revPBE run on NiCoPCl in P3m1, #156 finished: Fermi velocity averaged over the Fermi surface = 2.647 10⁵ m/s, largest on-site spin moment = 1.924 Bohr magnetons
revPBE run on TiMoN2 in P-3m1 finished: Fermi velocity averaged over the Fermi surface = 3.655 10⁵ m/s